First-principles data

- tetragonal Al5CuZr (P4/mmm): r2SCAN bulk modulus 103 GPa
- tetragonal InY5Zn4 (P4/mmm): r2SCAN bulk modulus 65 GPa
- tetragonal Ge3La2Ni4Pt (P-4m2): r2SCAN bulk modulus 127 GPa
- monoclinic Y2Se3 (yttrium(III) selenide) (C2/m): r2SCAN+rVV10 bulk modulus 46 GPa
- Cs4FeO4 (P21/c): r2SCAN+U bulk modulus 24 GPa
- tetragonal Hf5In3 (P4/mmm): r2SCAN bulk modulus 101 GPa
- orthorhombic CoGa2Sc5 (Pbam): r2SCAN bulk modulus 78 GPa
- monoclinic Ag2CaF8Sn (P2/m): r2SCAN bulk modulus 35 GPa